Simulation summary

α-cristobalite SiO<sub>2</sub>(101) pre-covered with 4.9 F/nm² and then loaded with 4.9 HF/nm², recoil ejection of H from the surface, kick along the outward normal to the H atom and not to its ligands, which has 1 H-F bond to the surface or its ligands and lies 1.16 Å below the highest atom, 1.63 nm² cell at 0 K, one trajectory after a recoil of 7.445 eV, the departing fragment being the kicked atoms with any ligands that hung on them, less any that have broken away | r2SCAN molecular dynamics | sphere-integrated spin magnetization of the escaping fragment at 28.71 fs: 0.27 μB